{"compound": "amorphous Ga-Zn-O with Ga:Zn = 1:1", "system": "Zn atom (bonded to 5 O; 2.46 Å from the defect) at interstitial H (charge -1; as a hydroxyl; nearest metals Zn at 2.2 Å, Ga at 2.5 Å, Zn at 2.5 Å, Zn at 2.7 Å and Ga at 3.0 Å)", "method": "DFT-r2SCAN", "remark": "not checked against measurements; a learned potential made the glass; metals trap two of the electrons; without the cell's charged background, about 0.2 eV higher per unit of positive charge; with the core hole its sign may differ", "initial-state Zn 1s core-level binding energy shift relative to the Zn average in the defect-free film [eV]": -0.07, "initial-state contribution to the Zn 1s binding energy shift, referenced to the same atom with no defect present [eV]": 0.06}
{"compound": "Ga2O3 in the amorphous phase", "system": "Ga atom (neighbours O at 1.87, 1.93, 1.93, 1.95 and 1.97 Å; nearest metal Ga at 2.86 Å), melt-quench model no. 8, without defects", "method": "r2SCAN ΔSCF", "remark": "not checked against measurements; a learned potential made the glass", "Ga 2p core-level shift (CLS) from the mean Ga binding energy in the pristine film [eV]": -0.12}
{"compound": "ZrO2 glass", "system": "reaction Zr-O + CH3OH → Zr-OCH3 + H-O of one molecule with one Zr-O bond, attack on the Zr of an ZrO7 unit at one 2.01 Å bond chosen for a low saddle point, leaving O shared by 2 Zr with a bridging angle of 150°", "method": "PBE0-D3(BJ) on r2SCAN+rVV10 geometries", "remark": "a learned potential made the glass; the molecule falls apart with no barrier", "theoretical band gap Eg of the simulation cell (Γ point, product) [eV]": 5.95}
{"compound": "isolated slab with 6 metal-atom layers built from bulk ferroelectric Pca21 HfO2 in the (100) orientation", "system": "polar axis ∥ c, uncapped, 1×2 cell, Hf-site Ba doping in the first subsurface cation plane, 1 Ba and 1 O vacancy per 51 Å²", "method": "r2SCAN on r2SCAN+rVV10 geometries", "remark": "the same calculation in r2SCAN+rVV10 missed its lab check; includes a lasting rearrangement of the host", "Ba segregation energy with respect to the film middle (negative = segregation favored) [eV per Ba]": -0.733}
{"compound": "hafnium zirconate", "space_group": "Pc, no. 7", "system": "pair made of a F atom occupying an O lattice site and a Sc atom occupying a Hf lattice site, polar orthorhombic phase, Hf and Zr in alternate (001) planes, charge +1, spin 1/2, on the O site with 2 Hf and 1 Zr at a mean 2.11 Å, about C1 symmetry, nucleus: O with 2 Zr at 2.06 to 2.15 Å and 1 Hf at 2.13 Å, 2.68 Å from the atom with the most spin", "method": "DFT-HSE06", "remark": "a lower, rearranged state exists", "p-orbital spin population in the atom's PAW sphere [electrons]": 0.033}
{"compound": "bare Ir(111)", "system": "band of the antisymmetric C-H stretch of CH3 bonded to C (mixed with the symmetric C-H stretch of CH2 bonded to C and Ir; 2 modes per cell) at the reacting site before the step Et* + H* → C2H6 (earlier: C2H6 dissociates at a bond to H), 1.0 nm² cell", "method": "r2SCAN+rVV10", "remark": "not checked against measurements", "out-of-plane IR intensity per cell [km/mol]": 16}
{"compound": "OsAl", "space_group": "Pm-3m, no. 221", "system": "He_i diffusion", "method": "RPBE on rescaled r2SCAN geometries", "remark": "not checked against measurements", "migration energy for three-dimensional diffusion excluding zero-point energy [eV]": 0.65, "3D diffusion barrier with r2SCAN zero-point correction [eV]": 0.65}
{"compound": "carborundum", "space_group": "F-43m, no. 216", "system": "oxygen interstitial at the Si-core Lomer edge dislocation, Burgers vector 1/2⟨110⟩, line along ⟨110⟩, glide plane (001), core structure: 5/7 ring, one defect per 12.3 Å of line", "method": "dielectric-dependent r2SCAN hybrid on r2SCAN geometries", "remark": "the same calculation in r2SCAN missed its lab check in Si; the crystal between the cell's cores is strongly sheared", "segregation energy to the dislocation for charge state 0, sign chosen so that positive means attraction [eV]": 4.64}
{"compound": "dissociative ionization of gaseous GeCl3(NCO) into GeCl2(NCO) + Cl⁺ + 2 e⁻ by electron impact", "method": "CCSD(T)//ωB97X-D3(BJ)", "remark": "not checked against measurements", "thermochemical onset at 0 K [eV]": 16.82}
{"compound": "alpha-cristobalite SiO2 (101) surface carrying 4.9 × 10¹⁴ single silanols/cm²", "system": "band of the Si-O stretch of OH bonded to Si (mixed with the bend of OH bonded to Si; motion of the slab's own bonds; 6 modes per cell) at the reacting site after the step O-SiMe3* + [AlMe2(OiPr)]2 → O-Al2Me3(OiPr)2* + SiMe4 (earlier: SiMe3(NMe2) binds at O-H and loses NMe2 as HNMe2), 1.6 nm² surface cell", "method": "r2SCAN+rVV10", "remark": "the product may have lower forms", "avg. bond length (stretching bonds) [Å]": 1.627, "longitudinal interatomic force constant (Cartesian IFC) of the bond [eV/Å²]": 26.7, "band composition (share of the assigned motion) [%]": 45}
{"compound": "sphalerite-type ZnS(110) with a 2:1 mix of molecular and dissociated (SH + H) H2S, totaling one molecule per surface Zn", "system": "band of the Mo-S stretch of S bonded to Mo and Zn (one mode per cell) at the reacting site after the step S-H* + MoO2Cl2 → S-MoO2Cl* + HCl, 1.2 nm² surface cell", "method": "DFT-PBEsol", "remark": "not checked against measurements; the product may have lower forms", "out-of-plane IR intensity per cell [km/mol]": 30}
{"compound": "Se-doped monoclinic Hf0.5Zr0.5O2 (P21/c) with Se on 1.56% of anion sites", "system": "zero external stress, random alloy modelled by one Hf16Zr16O63Se SQS", "method": "DFT-HSE06", "remark": "not checked against measurements", "average high-frequency dielectric constant ε∞": 4.53}
{"compound": "Ga-substituted wurtzite ZnO (cation-site fraction 12.5%) with compensating cation vacancies (cation-site fraction 6.25%)", "system": "zero external stress, random alloy modelled by one Zn39Ga6O48 SQS", "method": "r2SCAN+rVV10", "remark": "not checked against measurements", "open-circuit LA velocity along c, vL^D [km/s]": 5.96}
{"compound": "Mn substituting for Ti at the (131) twin boundary in C54 TiSi2", "system": "1.37 solute atoms per nm², with a the shortest axis and c the longest", "method": "DFT-PBEsol", "remark": "not checked against measurements", "segregation energy from the same sort of site in bulk TiSi2 (negative if bound) at the most stable site [eV]": -0.33}
{"compound": "amorphous In-Ga-Zn-O (In:Ga:Zn = 1:2:1)", "system": "O atom (bonded to 2 In and 1 Ga at 1.94 to 2.09 Å), melt-quench model no. 5, without defects", "method": "r2SCAN with semicore states", "remark": "such values missed their lab check; a learned potential made the glass", "¹⁷O quadrupole coupling C_Q (eQV_zz/h) [MHz]": 5.64}
{"compound": "an O vacancy with 2 N in place of 2 O beside it near the interface of amorphous ZrO2 on amorphous Al2O3", "system": "0.1 Å into the amorphous Al2O3 from interface 1", "method": "HISS", "remark": "one site in one model; a metastable level in HSE06; involves a charge at which two N have bonded as N2 or its anion; a nearby site is lower; a lower state of another sort isn't counted; the defect moves or rebonds away from this site; includes a wider rearrangement of the stack; the same calculation in HSE06 missed its lab check", "defect level (+2/+1) above EV of a-ZrO2 [eV]": 4.36}
{"compound": "amorphous In-Zn-O with In:Zn = 1:3", "system": "O atom (bonded to 1 In and 2 Zn; 2.77 Å from the defect) at interstitial H (charge -1; as a hydroxyl; nearest metals In at 2.4 Å, In at 2.5 Å, Zn at 2.6 Å, Zn at 2.8 Å and In at 3.0 Å)", "method": "DFT-r2SCAN", "remark": "such values missed their lab check; a learned potential made the glass; it may ionize in a larger cell; metals trap two of the electrons, and in HSE06 such forms are almost never as stable as charge +1", "¹⁷O quadrupole coupling C_Q (eQV_zz/h) [MHz]": -2.58, "η (EFG)": 0.83}
{"compound": "MoO2* dissociation to MoO* + O* on C/Mo(110) with 7.1 C atoms/nm²", "system": "supercell area of 1.12 nm²", "method": "harmonic transition-state theory on rev-vdW-DF2", "remark": "this method missed its lab check on clean surfaces' barriers; the surface itself rearranges; the layer has a lower arrangement that the search missed; the search may have missed a lower arrangement of the layer; may include a further rebuilding of the surface", "log10 of the forward rate coefficient in s⁻¹ at 200 °C": -1.0, "log10 of the forward rate coefficient in s⁻¹ at 300 °C": 1.5, "log10 of the forward rate coefficient in s⁻¹ at 400 °C": 3.2}
{"compound": "monoclinic hafnium(IV) oxide", "space_group": "P21/c, no. 14", "system": "pair made of a Sn atom occupying a Hf lattice site and a Ta atom occupying a Hf lattice site, charge 0, spin 1/2, about C1 symmetry, nucleus: O with 2 Hf at 2.02 to 2.10 Å and 1 Sn at 2.08 Å, 2.08 Å from the atom with the most spin", "method": "PBEsol on HSE06 geometries", "remark": "this charge is never the stable one", "isotropic hyperfine parameter a for ¹⁷O [MHz]": -56.9, "anisotropic ¹⁷O hyperfine coupling constant b (A∥ = a + 2b) [MHz]": -8.62, "CQ(¹⁷O) [MHz]": -2.95, "net spin within the atom's Voronoi cell [electrons]": 0.060}
{"compound": "cubic gallium monoarsenide", "system": "pair made of an As-on-Ga antisite defect and a Te atom occupying an As lattice site, charge 0, spin 1/2, about C3v symmetry, nucleus: As with 3 As at 2.51 Å, part of the defect and with the most spin", "method": "DFT-HSE06", "remark": "the isotropic part lacks core polarization; in a test radical the isotropic part was over 25% off the all-electron value", "smallest-magnitude principal value of the ⁷⁵As hyperfine tensor [MHz]": 1020, "intermediate-magnitude principal value of the ⁷⁵As hyperfine tensor [MHz]": 1020, "⁷⁵As principal hyperfine coupling constant of largest magnitude [MHz]": 1396}
{"compound": "beta-trisilicon tetranitride", "system": "Hg atom occupying a Si lattice site, charge -1, spin 1/2, about Cs symmetry, nucleus: N with 2 Si at 1.66 Å and 1 Hg at 2.07 Å, 3.19 Å from the atom with the most spin", "method": "r2SCAN on HSE06 geometries", "quadrupolar coupling constant CQ for nitrogen-14 [MHz]": -2.16, "net spin within the atom's Voronoi cell [electrons]": 0.102}
{"compound": "additional O atom in a-Cu50Zr50", "system": "saddle point that sets the percolation threshold energy in one cell, nearby Zr at 1.98, 2.03 and 2.05 Å, not ZPE-corrected", "method": "DFT-r2SCAN", "remark": "not checked against measurements; for H in metallic glasses such barriers are mostly above the measured ones; a learned potential made the glass", "permeation activation energy (per atom, referenced to gas-phase triplet O2) [eV]": -3.85}
{"compound": "perovskite SrHfO3 with 1 Zn for Sr in 8 formula units", "system": "stress-free, space group Pm, pseudocubic axes a ≤ b ≤ c", "method": "PBEsol on r2SCAN+rVV10 geometries", "remark": "not checked against measurements", "mean Born dynamical charge of strontium in the a direction [e]": 2.51, "mean strontium dynamical effective charge along the b axis [e]": 2.51, "average Born effective charge of Sr along the c axis [e]": 2.49, "mean Born dynamical charge of zinc in the a direction [e]": 2.35, "mean zinc dynamical effective charge along the b axis [e]": 1.85, "average Born effective charge of Zn along the c axis [e]": 2.24}
{"compound": "interstitial C close to the interfaces between SiO2 and both polar basal faces of 4H-SiC (model 3)", "system": "SiO2/4H-SiC(0001) Si-face interface 1, 4.8 Å into the amorphous SiO2, neighbours 1 O, 1 Si at q = +2 and 1 O, 2 Si at q = -2", "method": "HISS", "remark": "one site in one model; includes a wider rearrangement of the stack; the defect moves or rebonds away from this site; not converged with the cell's size; its depth differs with its charge; the same calculation in HSE06 missed its lab check", "Hubbard U of the defect level, U_eff, with q = -1 as the middle charge state [eV]": 0.96}
{"compound": "InGaZnO4 in the amorphous phase", "system": "In atom (with a share of the trapped electrons; neighbours O at 2.12, 2.13, 2.21 and 2.27 Å; nearest metal In at 2.83 Å; 1.78 Å from the defect) at an O vacancy with one H 3.5 Å away (charge -1; as H on metal; the missing O was bonded to 3 In and 1 Ga; the metals nearest to the vacant site are In at 1.6 Å, In at 1.8 Å, In at 2.2 Å, Zn at 3.5 Å and Ga at 3.6 Å)", "method": "DFT-r2SCAN", "remark": "such values missed their lab check, which had only other elements; a learned potential made the glass; metals trap two of the electrons, and in HSE06 such forms are almost never as stable as charge +1", "QCC C_Q for In-115 [MHz]": -133, "η (EFG)": 0.71}
{"compound": "amorphous Ga-Zn oxide (Ga:Zn = 5:1)", "system": "O atom (neighbours Ga at 1.86 Å (which has 4 O), Ga at 1.91 Å (4 O), Ga at 2.06 Å (5 O); 1.6 Å from the defect) at an O vacancy (charge +2; the missing O was bonded to 2 Ga and 1 Zn; nearest metals Ga at 2.0 Å, Ga at 2.1 Å, Zn at 2.5 Å, Ga at 3.6 Å and Zn at 3.7 Å)", "method": "DFT-r2SCAN", "remark": "such values missed their lab check; a learned potential made the glass", "¹⁷O quadrupole coupling C_Q (eQV_zz/h) [MHz]": 6.00, "η (EFG)": 0.27}
{"compound": "an O vacancy near the interface of amorphous Al2O3 on β-Ga2O3(-201)", "system": "0.7 Å into the amorphous Al2O3 from interface 2, total charge +2, reaction: H in the O vacancy + H on a nearby anion → the vacancy + H2", "method": "HISS + transition-state theory with a kT/h prefactor", "remark": "one path at one site in one model; not checked against measurements", "log10 k_−1 (k_−1 in s⁻¹, reverse step, ZPE-corrected) at 125 °C": 10.8, "log10 k_−1 (k_−1 in s⁻¹, reverse step, ZPE-corrected) at 400 °C": 11.9}
{"compound": "the reaction Ta(CH3)2(NH)Cl2* + H* → Ta(CH3)(NH)Cl2* + CH4* on N-terminated ε-TaN(10-11)", "method": "RPBE//rev-vdW-DF2", "remark": "this method puts whole depositions too far uphill", "reaction energy for separately adsorbed reactants and products [eV]": -0.75}
{"compound": "BCl3 adsorbate on an AlN(10-10) slab whose top Al each carry one F and whose top N each carry one H", "system": "molecular adsorption, coverage 1.08 nm⁻²", "method": "r2SCAN+rVV10", "remark": "at best metastable, as a reacted form is lower in r2SCAN+rVV10", "nearest nonbonded approach of adsorbate B to surface F [Å]": 2.76, "maximum adsorption-induced B–Cl bond length change [Å]": 0.011}
{"compound": "amorphous Ga-Zn-O with Ga:Zn = 2:1", "system": "Ga atom (bonded to 4 O; 3.26 Å from the defect) at an O vacancy holding one H (charge -1; as H on metal; the missing O was bonded to 2 Ga and 1 Zn; nearest metals Ga at 1.8 Å, Ga at 1.9 Å, Ga at 3.1 Å, Ga at 3.1 Å and Zn at 3.3 Å)", "method": "DFT-r2SCAN", "remark": "not checked against measurements; a learned potential made the glass; metals trap two of the electrons; without the cell's charged background, about 0.2 eV higher per unit of positive charge; with the core hole its sign may differ", "initial-state Ga 1s core-level binding energy shift relative to the Ga average in the defect-free film [eV]": -0.23, "initial-state contribution to the Ga 1s binding energy shift, referenced to the same atom with no defect present [eV]": 0.17}
{"compound": "niobium diboride", "space_group": "P6/mmm, no. 191", "system": "Al_i diffusion", "method": "HSE06 on r2SCAN geometries", "remark": "not checked against measurements; a hybrid on so coarse a k-mesh is unreliable in a metal", "migration energy in the (001) plane [eV]": 3.46}
{"compound": "Si(100)-(2×1):H with H–Si–Si–H dimers", "system": "C atom (in C8H18N2Ni; bonded to 3 H and C; C-C 1.50 Å) of the adsorbed product of the step Si-H* + Ni(iPr-amd)2 → Si-Ni(iPr-amd)* + HiPr-amd (iPr-amd = N,N'-diisopropylacetamidinato), areal coverage of 0.85 per square nanometer", "method": "HSE06 ΔSCF on r2SCAN+rVV10 geometries", "remark": "its lab check passed, but had no case like this; the product may have lower forms", "EB(C 1s) (adsorbate-free surface E_vac = 0, calibrated to one experimental line) [eV]": 290.53}